First-principles data

Within r²SCAN shifted to the HSE06 gap, arsenopyrite-type OsAsS is found to have a principal refractive index at 589 nm (7° from a) of 4.17, an index of refraction at 589 nm almost perpendicular to the ab-plane of 4.46 and a b-axis refractive index at 589 nm of 4.88.
Within r²SCAN shifted to the HSE06 gap, lanthanum tetraphosphate (space group C2/c) is found to have a RI (589 nm, ⊥ bc plane) of 1.61, a b-axis refractive index at 589 nm of 1.62 and a RI at 589 nm (along c) of 1.64.
lithium tetraiodozincate (space group Pnma) was studied in r²SCAN shifted to the HSE06 gap + SOC, where its refractive index n along [100] at λ = 589 nm equals 2.08, its b-axis refractive index at 589 nm equals 2.08 and its RI at 589 nm (along c) equals 2.12.
Cs4AuBrF2 (space group I4/mmm) was studied in r²SCAN shifted to the HSE06 gap + SOC, where its refractive index at 589 nm (E ⊥ c) equals 1.83 and its RI at 589 nm (along c) equals 1.85.
nickel(II) aluminate (space group Cm) was studied in r²SCAN+U shifted to the HSE06 gap, where its refractive index n for 589 nm light polarised at 24° to the c axis equals 1.80, its b-axis refractive index at 589 nm equals 1.81 and its principal refractive index at 589 nm (14° from a) equals 1.82. As measured, NiAl2O4 (Fd-3m) has a refractive index of 1.875 (at 589 nm).
CeRhSi (space group Pnma) was studied in r²SCAN shifted to the HSE06 gap, where its refractive index n along [100] at λ = 589 nm equals 3.05, its b-axis refractive index at 589 nm equals 4.12 and its RI at 589 nm (along c) equals 3.62.
SrCaCuO3 (space group Imm2) was studied in r²SCAN shifted to the HSE06 gap, where its refractive index n along [100] at λ = 589 nm equals 1.88, its b-axis refractive index at 589 nm equals 2.76 and its RI at 589 nm (along c) equals 2.03.
AgScSe2 (space group R3m) was studied in r²SCAN shifted to the HSE06 gap, where its refractive index at 589 nm (E ⊥ c) equals 3.17 and its RI at 589 nm (along c) equals 3.21.
Within r²SCAN shifted to the HSE06 gap, BaPtTeO6 (space group P312) is found to have a refractive index at 589 nm (E ⊥ c) of 2.10 and a RI at 589 nm (along c) of 1.94.
Within r²SCAN+rVV10 shifted to the HSE06 gap, C8H12BGaIN4S2 (space group C2/m) is found to have a principal refractive index at 589 nm (45° from a) of 1.84, a b-axis refractive index at 589 nm of 1.90 and a refractive index n for 589 nm light polarised at 13° to the c axis of 2.14.
Rb2SrZrSe4 (space group P2/m) was studied in r²SCAN+rVV10 shifted to the HSE06 gap, where its refractive index n for 589 nm light polarised at 42° to the c axis equals 2.46, its b-axis refractive index at 589 nm equals 2.74 and its principal refractive index at 589 nm (26° from a) equals 2.81.
Within r²SCAN+U shifted to the HSE06 gap, Cu3Mn(SeO3)4 (space group P-1) is found to have a principal refractive index at 589 nm (15° from a) of 2.33, an index of refraction at 16° to the b-axis for a wavelength of 589 nm of 2.38 and a refractive index n for 589 nm light polarised at 9° to the c axis of 2.54.
Within r²SCAN+rVV10 shifted to the HSE06 gap, KBrCl6 (space group C2/m) is found to have a refractive index n for 589 nm light polarised at 7° to the c axis of 1.94, a b-axis refractive index at 589 nm of 1.96 and an index of refraction at 589 nm approximately perpendicular to the bc-plane of 2.42.
Within r²SCAN+rVV10 shifted to the HSE06 gap, CuS3I (space group P1) is found to have a refractive index n for 589 nm light polarised at 19° to the c axis of 2.56, an index of refraction at 39° to the b-axis for a wavelength of 589 nm of 2.62 and a principal refractive index at 589 nm (19° from a) of 3.09.
Within r²SCAN+rVV10 shifted to the HSE06 gap, Cs7SbH2Br2 (space group Imm2) is found to have a refractive index n along [100] at λ = 589 nm of 2.67, a b-axis refractive index at 589 nm of 4.17 and a RI at 589 nm (along c) of 2.57.
TlCuO (space group I-4m2) was studied in r²SCAN shifted to the HSE06 gap, where its refractive index at 589 nm (E ⊥ c) equals 3.61 and its RI at 589 nm (along c) equals 2.93.
Within r²SCAN shifted to the HSE06 gap, Lu2Ti4O11 (space group C2/c) is found to have a principal refractive index at 589 nm (38° from a) of 2.15, a b-axis refractive index at 589 nm of 2.26 and a refractive index n for 589 nm light polarised at 17° to the c axis of 2.28.
C7H15NO5 (space group P21) was studied in r²SCAN+rVV10 shifted to the HSE06 gap, where its b-axis refractive index at 589 nm equals 1.61, its principal refractive index at 589 nm (18° from a) equals 1.62 and its refractive index n for 589 nm light polarised at 17° to the c axis equals 1.62.
In2ZrSe3 (space group P21/m) was studied in r²SCAN+rVV10 shifted to the HSE06 gap, where its refractive index n for 589 nm light polarised at 38° to the c axis equals 4.13, its b-axis refractive index at 589 nm equals 4.51 and its principal refractive index at 589 nm (28° from a) equals 4.20.
Within r²SCAN shifted to the HSE06 gap, SrAl2B28 (space group P1) is found to have a refractive index n for 589 nm light polarised at 43° to the c axis of 3.15, an index of refraction at 40° to the b-axis for a wavelength of 589 nm of 3.15 and a principal refractive index at 589 nm (43° from a) of 3.21.
Within r²SCAN shifted to the HSE06 gap, GdSb3O9 (space group P21/m) is found to have a refractive index n for 589 nm light polarised at 20° to the c axis of 1.99, a b-axis refractive index at 589 nm of 2.01 and a principal refractive index at 589 nm (23° from a) of 2.04.
Cu17Mg7O24 (space group Pmm2) was studied in r²SCAN shifted to the HSE06 gap, where its refractive index n along [100] at λ = 589 nm equals 3.07, its b-axis refractive index at 589 nm equals 2.32 and its RI at 589 nm (along c) equals 2.11.
C10H10N4O (space group Cc) was studied in r²SCAN+rVV10 shifted to the HSE06 gap, where its principal refractive index at 589 nm (25° from a) equals 1.77, its b-axis refractive index at 589 nm equals 1.83 and its refractive index n for 589 nm light polarised at 16° to the c axis equals 1.90.
Within r²SCAN+rVV10 shifted to the HSE06 gap, KHg2(SO3)Cl3 (space group Cmc21) is found to have a refractive index n along [100] at λ = 589 nm of 1.83, a b-axis refractive index at 589 nm of 2.08 and a RI at 589 nm (along c) of 1.92.
Within r²SCAN shifted to the HSE06 gap, Sr2CuO2F (space group R-3m) is found to have a refractive index at 589 nm (E ⊥ c) of 1.85 and a RI at 589 nm (along c) of 1.76.
Within r²SCAN+U shifted to the HSE06 gap, CrTiNbO6 (space group P42nm) is found to have a refractive index at 589 nm (E ⊥ c) of 2.40 and a RI at 589 nm (along c) of 2.56.
Within r²SCAN shifted to the HSE06 gap, BaIrO4 (space group P-1) is found to have a principal refractive index at 589 nm (24° from a) of 2.23, a RI (λ = 589 nm, close to the ac-plane normal) of 2.48 and a refractive index n for 589 nm light polarised at 44° to the c axis of 3.00.
Tl(NH3)2F (space group C2/c) was studied in r²SCAN+rVV10 shifted to the HSE06 gap, where its refractive index n for 589 nm light polarised at 40° to the c axis equals 1.75, its principal refractive index at 589 nm (29° from a) equals 1.82 and its b-axis refractive index at 589 nm equals 1.85.
Within r²SCAN shifted to the HSE06 gap, CsKLiH3 (space group P21/m) is found to have a principal refractive index at 589 nm (33° from a) of 1.62, a b-axis refractive index at 589 nm of 1.65 and a refractive index n for 589 nm light polarised at 20° to the c axis of 1.65.
La3BiS6 (space group R-3) was studied in r²SCAN+rVV10 shifted to the HSE06 gap, where its refractive index at 589 nm (E ⊥ c) equals 2.73 and its RI at 589 nm (along c) equals 2.65.
Sn2GeSe3 (space group P3m1) was studied in r²SCAN shifted to the HSE06 gap + SOC, where its refractive index at 589 nm (E ⊥ c) equals 5.26 and its RI at 589 nm (along c) equals 5.53.
NaTl5I6 (space group C2/m) was studied in r²SCAN+rVV10 shifted to the HSE06 gap, where its b-axis refractive index at 589 nm equals 2.47, its index of refraction at 589 nm almost perpendicular to the ab-plane equals 2.48 and its principal refractive index at 589 nm (7° from a) equals 2.49.